{"compound": "Langmuir–Hinshelwood step BH3* + Cl* → BH2* + HCl* on the (321) surface of Mo precovered with 7.2 Cl per nm²", "system": "cell cross-section 1.11 nm^2", "method": "r²SCAN+rVV10//rev-vdW-DF2", "remark": "the same calculation in rev-vdW-DF2 missed its lab check on clean surfaces' barriers; the layer rearranges into a higher form than its reference, and a lower one may exist; it binds differently on the clean surface", "E_TS(covered) − E_TS(clean), both relative to the gas phase [eV]": 0.61}
{"compound": "a-InZnO (In:Zn = 1:1)", "system": "O atom (bonded to 3 In and 1 Zn at 2.07 to 2.20 Å), undefected host, quenched structure no. 5", "method": "HSE06 on r²SCAN geometries", "remark": "such values missed their lab check; a learned potential made the glass", "¹⁷O NMR quadrupolar coupling parameter C_Q [MHz]": -2.48}
{"compound": "gas-phase ion-pair formation e⁻ + Ru(NH2)(hfac)(CO)2 → Ru(hfac)(CO)2⁺ + NH2⁻ + e⁻", "system": "hfac: hexafluoroacetylacetonato", "method": "B2GP-PLYP-D3(BJ)//ωB97X-D3(BJ)", "remark": "not checked against measurements", "thermochemical threshold at 0 K [eV]": 10.23}
{"compound": "N2H4 on anatase TiO2(101) with a fluorinated surface of 5.2 terminal F and 5.2 bridging F per nm²", "system": "molecular adsorption, coverage 0.86 nm⁻²", "method": "HSE06-D3//r²SCAN+rVV10", "remark": "not checked against measurements", "ΔE_ads (negative means binding) [eV]": -0.86}